Computed values

Task: estimate the PBEsol ΔSCF on r²SCAN+rVV10 geometries result for a Hf atom (bonded to 4 Cl, and to 2 O of the surface) of intact adsorbed HfCl4 on a-HfO2 (6.7 OH/nm²) (θ = 0.84 nm⁻²) (remark: not checked against measurements; one small patch, and a learned potential made the glass; less sure for a transition metal in a compound).
Answer: Hf 4f7/2 BE shift from Hf with 4 bonded Cl neighbors in HfCl4 vapor -2.58 eV